DFT results

| Formula | System | Theory | Mean Mg–host bond length ⟨d⟩ at a site in the outermost atomic layer [Å] | Bond length averaged over all bonds from a second-atomic-layer Mg atom to the host lattice [Å] | Average bond length between Mg in the third atomic layer and its host neighbors [Å] | Average bond length between Mg and its host neighbors in the fourth atomic layer [Å] | Average Mg–host bond length for Mg in the sixth atomic layer [Å] |
|---|---|---|---|---|---|---|---|
| clean InSb(110) | neutral Mg atom on In's site, 1.80 nm² cell | r²SCAN+rVV10 | 2.78 | 2.83 | 2.79 | 2.79 | 2.79 |